DFT results

- HP3-silicon disulfide, rhenium incorporated on the silicon sublattice (Re(Si)), 1-in-8 replacement: LDA net spin moment of the cell 1 μB, largest spin moment on one atom 0.562 μB
- Ga6P5Sb (No. 156), neutral antimony vacancy (V(Sb)), 48-atom supercell, referenced to the pure elements: PBEsol (remark: doubtful) defect formation energy 1.21 eV